Computed values

| crystal | symmetry | theory | result |
|---|---|---|---|
| Ba$_{2}$Fe$_{2}$AlF$_{11}$ | #145 | r2SCAN+U | electric field gradient V$_{zz}$ at Al 1.35 ×10²¹ V/m²; (V$_{xx}$ − V$_{yy}$)/V$_{zz}$ at the Al site 0.68; unsigned quadrupole coupling constant (QCC) of Al 4.78 MHz; highest Al NQR frequency 1.33 MHz |
| Li$_{6}$MnFe$_{2}$O$_{6}$ | #12 | r2SCAN+U | closest Li–O contact distance 1.90 Å; closest Fe–O contact distance 2.06 Å; closest Mn–O contact distance 2.12 Å |